DFT results

MgZn2O3 [Imm2] (biaxial ε∥ = +3%, (001) plane) was studied in SevenNet-l3i5 (machine-learned potential), where its energy relative to the unstrained cell equals 6.006 meV/atom and its mean in-plane stress, positive in tension equals 2.500 GPa.
Within SevenNet-l3i5+D3(BJ) (machine-learned potential), PbCd4S4Se [I-4m2] (biaxial ε∥ = +3%, (100) plane) is found to have an energy relative to the unstrained cell of 9.963 meV/atom and a mean in-plane stress, positive in tension of 1.988 GPa.
Within PET-OMAD-S (machine-learned potential), Ti2Nb2CN3 [Pmmm] (+1% uniaxial strain along [010]) is found to have an energy relative to the unstrained cell of 1.666 meV/atom and a uniaxial stress, positive in tension of 5.183 GPa.
Within PBE, Pb2SnTiO6 [Pmm2] (sheared by +6.75% between the [100] and [001] axes) is found to have an energy relative to the unstrained cell of 5.470 meV/atom and a shear stress of 1.900 GPa.
SnPbSi2Ge4 [I-4] (biaxial ε∥ = -1%, (001) plane) was studied in GFN1-xTB (tight binding), where its energy relative to the unstrained cell equals 1.523 meV/atom and its mean in-plane stress, positive in tension equals -0.950 GPa.
MoCr2Si6 [C222] (biaxial ε∥ = -1.6%, (001) plane) was studied in PBE, where its energy relative to the unstrained cell equals 8.702 meV/atom and its mean in-plane stress, positive in tension equals -7.125 GPa.
Within MACE-MPA-0 (machine-learned potential), Li2MnF6 [P42/mnm] (ε_biax = -2.4% in the (001) plane, all other strains zero) is found to have an energy relative to the unstrained cell of 4.904 meV/atom and a mean in-plane stress, positive in tension of -3.278 GPa.
Na2TaNbO6 [R3] (ε_biax = +2% in the (0001) plane, all other strains zero) was studied in PBEsol, where its energy relative to the unstrained cell equals 7.832 meV/atom and its mean in-plane stress, positive in tension equals 5.421 GPa.
Ga3NO3 [P63/m] (biaxial ε∥ = +2.4%, (10-10) plane) was studied in PET-MAD-S 1.6 (machine-learned potential), where its energy relative to the unstrained cell equals 9.962 meV/atom and its mean in-plane stress, positive in tension equals 5.142 GPa.
Within GFN1-xTB (tight binding), Bi2Te3 [R-3m] (biaxial ε∥ = -1.6%, (0001) plane) is found to have an energy relative to the unstrained cell of 2.120 meV/atom and a mean in-plane stress, positive in tension of -0.690 GPa.
Within SevenNet-0 (machine-learned potential), CdZnSn2O6 [R3] (biaxial ε∥ = -0.5%, (0001) plane) is found to have an energy relative to the unstrained cell of 0.555 meV/atom and a mean in-plane stress, positive in tension of -1.400 GPa.
In2TeSe [R3m] (biaxial ε∥ = -1.5%, (0001) plane) was studied in PBE+D3(BJ), where its energy relative to the unstrained cell equals 3.146 meV/atom and its mean in-plane stress, positive in tension equals -1.049 GPa.
Au3Cu3Sn2 [Amm2] (-1.5% strain applied along the [010] axis) was studied in PET-OMat-S (machine-learned potential), where its energy relative to the unstrained cell equals 0.567 meV/atom and its uniaxial stress, positive in tension equals -0.667 GPa.
normal spinel MgGa2O4 (biaxial ε∥ = -1%, (001) plane) was studied in PBE, where its energy relative to the unstrained cell equals 1.454 meV/atom and its mean in-plane stress, positive in tension equals -2.007 GPa.
Na2Si2O5 [Ccc2] (-0.5% biaxial strain in the (001) plane) was studied in MACE-MPA-0 (machine-learned potential), where its energy relative to the unstrained cell equals 0.336 meV/atom and its mean in-plane stress, positive in tension equals -0.761 GPa.
Within MACE-MPA-0 (machine-learned potential), Ga2NP [P3m1] (biaxial ε∥ = -1%, (0001) plane) is found to have an energy relative to the unstrained cell of 1.310 meV/atom and a mean in-plane stress, positive in tension of -1.306 GPa.